Crystal; Symmetry; System; Functional; Calculated band gap E_g [eV]
Ti2Ni; -; (101) film, about 14 Å thick ({310} on the underlying cubic axes); DFT-LDA; 0.00
K2HSBr(010) surface; P21/m; film thickness 12.0 Å; HSE; 4.07